Simulation summary

clinopyroxene magnesium metagermanate in C2/c, no. 15, native O interstitial
functional: r2SCAN with HSE06 band edges
remark: further charges may be stable
emission FWHM at 300 K for hole capture in charge state -2: 0.64 eV

ilmenite-type ZnTiO3 in R-3, interstitial Zn
functional: HSE06
remark: further charges may be stable
emission FWHM at 300 K for hole capture in charge state +1: 0.64 eV